Computed values

At the r2SCAN level, the (10-11) surface of TaMo6 [R-3m] (7.6 Å thick) shows a density of states within about 0.2 eV of the Fermi level of 0.884 states/eV per atom.
At the rSCAN level, NaSnF2Br [P2_1/m] shows a calculated band gap of 3.62 eV.
According to r²SCAN+SOC, Ag substituting for Pt in B20 PtAl [P213] (1 in 16) has a substitution energy of 1.71 eV.
In the lab, Ca2SnS4 (orthorhombic) shows a band gap of 2.32 eV. According to HSE06, Ca2SnS4 [Pbam] has a calculated widest gap near the Fermi level of 1.715 eV and a calculated gap between filled and empty levels of 1.715 eV.
According to PET-OMAD-S+D3(BJ) (machine-learned potential), P incorporated on the S sublattice (site 3 of 6) in Sb3AsS6 [P2_1/m] (on 1 of 24 sublattice sites) has a substitution energy of 1.60 eV.
According to r²SCAN-L, WSi5C5N [P1] (distant pair) has a density of states within about 0.4 eV of the Fermi level of 0.438 states/eV per atom.
According to PBEsol, the (100) surface of Pd3S [Cmcm] (14.6 Å thick) has a work function of 4.29 eV.
At the HSE12 level, the (100) surface of PbCd4Te5 [Imm2] (6.9 Å thick) shows a calculated smallest direct gap of 2.074 eV.
At the r²SCAN+D3(BJ) level, Cu3AgBr2Cl6 [Cm] (remark: doubtful: a missing or small moment may come from starting with too little spin, or none) shows a magnetic moment of 0.25 μB per atom.
According to PBEsol, Ca incorporated on the Ba sublattice (site 2 of 2) in BaGaGe [P6_3/mmc] (on 1 of 12 sublattice sites) has a density of states within about 0.4 eV of the Fermi level of 0.447 states/eV per atom.
At the HSE06 level, Al incorporated on the Mg sublattice in MgNiP [P4/nmm] (on 1 of 16 sublattice sites) shows a substitution energy of 0.30 eV.
At the HSE06 level, a neutral Nb-on-Ta antisite defect (site 2 of 2) in Ta2Nb3VC3 [P3m1] (36-atom supercell, referenced to the pure elements) (remark: doubtful: it includes the strain energy of another functional's geometry) shows a formation energy of 0.18 eV.